compound	space group	functional	result
tetragonal Al2 Cu1 Ti2	I4mm, no. 107	DFT-r2SCAN	electronic DOS in a window of about ±0.2 eV centered on the Fermi energy 0.609 states/eV per atom
cubic Ca1 Co4 Mg1	F-43m, no. 216	DFT-PBEsol	lattice parameter along the a axis 6.930 Å; crystallographic density Dx 5.990 g/cm³; ⟨dNN⟩ 2.582 Å; minimum distance from Mg to its nearest neighbors 2.872 Å; longest Mg–X distance (X = first-shell neighbor) 3.001 Å
tetragonal Al1 Fe1 Ge1	P4_2/mmc, no. 131	DFT-PBEsol	volume per atom 14.3 Å³ per atom
rhombohedral Br1 Ca4 H1 P2	R-3m, no. 166	DFT-PBEsol	Debye temperature from elastic wave velocities 321.3 K